Calculated properties

Crystal, Symmetry, Case, experiment, Method, Remark, Result
NNbSiV, R3m, under 4.5 GPa, -, GGA-PBEsol, -, theoretical band gap 0.00 eV
Cd3S2Se, P3m1, -1% biaxial strain in the (10-10) plane, -, GGA-PBEsol, -, mean electron effective mass 0.09 electron masses
AlBiGaN, Pmm2, -, -, GGA-PBEsol, doubtful, mean Fermi velocity 7.165 10⁵ m/s
GaAlSe3, Cm, -, -, MACE-MPA-0 (machine-learned potential), -, volume 23.2 Å³ per atom
beta-HfIN, -, -, -, r2SCAN+rVV10, -, lowest optical phonon at the zone centre (negative if imaginary) 64.48 cm⁻¹
S4WZr, -, "nanosheet, uniaxial strain of +1% in the sheet plane, transverse to the shortest primitive vector, no Poisson relaxation", -, GGA-PBEsol, -, work function 6.10 eV
WMoS4, -, "sheet, +1% uniaxial strain in its plane, at right angles to a shortest lattice vector", -, vdW-DF, -, "energy relative to the unstrained cell 1.122 meV/atom; uniaxial stress, positive in tension 1.165 N/m"
AlIr, P3m1, -, -, r²SCAN, -, density of states within about 0.2 eV of the Fermi level 0.471 states/eV per atom
Fe4Co2PtNi, C2/m, -, -, EAM (force field), -, volume 11.5 Å³ per atom
Ni2ZnGe, Fm-3m, at 1.5 GPa, -, PET-OMat-S (machine-learned potential), -, lowest optical phonon at the zone centre (negative if imaginary) 145.6 cm⁻¹
BiIW, P-6m2, -, -, LDA (VWN), -, density of states within about 0.2 eV of the Fermi level 0.959 states/eV per atom
AlLuO7Si2, C2/c, -, -, SevenNet-l3i5 (machine-learned potential), -, formation energy -2.99 eV per atom
CoFe6Pt, P4/mmm, -, -, EAM (force field), -, shear modulus (Hill average) 85.37 GPa; Young's modulus (Hill average) 225.5 GPa; elastic constant C11 363.4 GPa; elastic constant C12 96.61 GPa; elastic constant C13 178.1 GPa; elastic constant C33 257.1 GPa
t-Te, -, under biaxial strain of +0.75% in the (11-20) plane, -, PBE+D3(BJ), -, "energy relative to the unstrained cell 0.971 meV/atom; mean in-plane stress, positive in tension 0.637 GPa"
anatase-type SnO2, I41/amd, "+2.4% biaxial strain in the (001) plane, other dimensions held", unstrained SnO2 (P42/mnm): electron mass 0.3 m_e (density-of-states), PBE+D3, -, mean electron effective mass 0.22 electron masses
GeNi2SiYb, I4mm, -, -, GGA-PBE, -, elastic constant C33 160.7 GPa; elastic constant C44 50.18 GPa
SnSiC2, P63mc, -, -, DFT-LDA, -, mean electron effective mass 0.32 electron masses
Fe2Mn3Ni5, P4/mmm, under biaxial strain of -0.75% in the (001) plane, -, DFT-LDA, -, net magnetic moment 1.95 μB per atom
MoReS2Se2, Pm, under biaxial strain of +1.2% in the (001) plane, -, PBE+D3(BJ), -, "density of states within about 0.4 eV of the Fermi level 0.200 states/eV per atom; energy relative to the unstrained cell 3.611 meV/atom; mean in-plane stress, positive in tension 2.628 GPa"
As2I2SnZr, P2/m, under biaxial strain of +3% in the (100) plane, -, optB86b-vdW, -, density of states within about 0.2 eV of the Fermi level 0.618 states/eV per atom
C2SiTi, P3m1, -, -, DFT-LDA, doubtful: it includes the strain energy of another functional's geometry, formation energy 0.31 eV per atom
F4LuRb, R-3m, -, -, GGA-PBEsol, doubtful, volume 15.8 Å³ per atom
CN2Ti2V, P-3m1, -, -, PET-OMat-S (machine-learned potential), -, formation energy -1.24 eV per atom
w-BN, -, -, "bulk modulus 390 GPa (wurtzite, angle-dispersive XRD)", GGA-PBEsol, -, bulk modulus 386 GPa
HfN, F-43m, -, -, GGA-PBE, -, density of states within about 0.2 eV of the Fermi level 0.319 states/eV per atom; mean Fermi velocity 7.451 10⁵ m/s
Ge11Sn, P3m1, -, -, GFN1-xTB (tight binding), -, volume 25.0 Å³ per atom
BaSb2, Pa-3, -, -, PBE+D3, doubtful: it includes the strain energy of another functional's geometry, formation energy -0.27 eV per atom
AlBN2, P3m1, under biaxial strain of -1% in the (0001) plane, -, DFT-LDA, -, hole mass (harmonic mean over directions) 0.872 m_e
AlCo, P-6m2, -, -, r²SCAN, -, net magnetic moment 0.46 μB per atom
Al3Ga4Sb7, R3m, -, -, PET-OMat-S (machine-learned potential), -, bulk modulus 47 GPa
H4K4NiPt, P4/mmm, under uniaxial strain of -1% in the [110] direction, -, GGA-PBEsol, without LO-TO splitting, highest zone-center phonon frequency 1987 cm⁻¹
SSe2TeZn4, Fmm2, -, -, HSE, -, theoretical band gap 2.42 eV